monoclinic barium monoferrite (BaFe2O4) (space group Pc); r2SCAN+U; maximum magnetic moment on an individual atom 3.69 Bohr magnetons; magnetisation μ0M 0.00 T; FM stabilisation energy against the most favourable competing order -321 meV per magnetic atom [experiment: BaFe2O4 (Cmc21): ordered moment = 4.58 μB (for Fe)]
triclinic Mo(OH)3·H2O (space group P1); r2SCAN+U+rVV10; maximum magnetic moment on an individual atom 1.74 Bohr magnetons; magnetisation μ0M 0.00 T; FM stabilisation energy against the most favourable competing order -13 meV per magnetic atom